DFT results

When neutral antisite thorium on the potassium sublattice (4-fold site) in monoclinic K₄O₄Th (space group No. 12) (cell size N_atoms = 27) is calculated with r²SCAN (remark: doubtful), the net spin moment of the cell is 1 μB.
We ran WC on A15 GeMo₃ and found that its density of states within about 0.4 eV of the Fermi level is 0.510 states/eV per atom.
When a neutral missing carbon atom (site 3 of 3) in monoclinic C₅OTi₆ (space group No. 12) (36-atom simulation cell, with respect to the elemental phases) is calculated with PET-MAD-S 1.6 (machine-learned potential), the formation energy is 1.44 eV.
When a sulfur substitutional on boron in hexagonal B₂Rh₃Y (space group No. 191) (sublattice concentration 1/12) is calculated with PBEsol, the substitution energy is 0.03 eV.
When BaSrNiMoO6 (space group F-43m) is calculated with PBEsol+U, the magnetic moment is 0.20 μB/atom.
We ran HSE06+D3 on a sheet of PtSSe (space group C2/m) (2 layers) and found that its computed smallest direct gap is 1.865 eV.
We ran PBEsol on a gold substitutional on palladium (12-fold site) in monoclinic NiPd₂ (space group No. 12) (sublattice concentration 1/24) and found that its density of states within about 0.4 eV of the Fermi level is 1.528 states/eV per atom, its spin polarisation near the Fermi level is -46.40 %, its net spin moment of the cell is 16.18 μB and its largest spin moment on one atom is 0.882 μB.
When a (001)-oriented cubic CGa₂Nb₃ surface (space group No. 213) (8.8 Å thick film) is calculated with r²SCAN+D3(BJ), the work function is 3.87 eV.
We ran HSE06 on monoclinic Ba₂Br₂HgO₂ (space group No. 12) and found that its computed smallest direct gap is 5.099 eV.
When the (11-20) surface of NiF3 (space group R-3) (7.2 Å film) is calculated with HSE06, the electron affinity is 8.39 eV.
We ran mBEEF on neutral antisite iridium on the niobium sublattice (site 1 of 2) in monoclinic AlIrMo₄Nb₂ (space group No. 6) (32-atom simulation cell, with respect to the elemental phases) (remark: doubtful: it includes the strain energy of another functional's geometry) and found that its formation energy is -0.09 eV.
We ran vdW-DF2 on a (100)-oriented tetragonal Ca₄NPd₂ surface (space group No. 139) (11.7 Å thick film) (remark: doubtful: the k-mesh, or the interpolation on it, may be too coarse) and found that its density of states within about 0.2 eV of the Fermi level is 0.439 states/eV per atom.